Computed values

## monoclinic Ni1 O6 V2 (C2/c)
HSE06 results
highest zone-centre vibrational wavenumber from HSE06, excluding the LO shift: 1008 cm^-1
maximum IR mode intensity calculated with HSE06: 4852 km/mol per formula unit
summed intensity of all IR-active modes per unit volume with the HSE06 hybrid functional: 90.05 km/mol per Å³
relative contribution of the most intense peak to the total infrared intensity at the HSE06 level: 45 %
HSE06 frequency of the most intense IR mode: 649 cm^-1

## orthorhombic Fe1 O4 Pt1 (Cmmm)
HSE06 results
highest zone-centre vibrational wavenumber from HSE06, excluding the LO shift: 725 cm^-1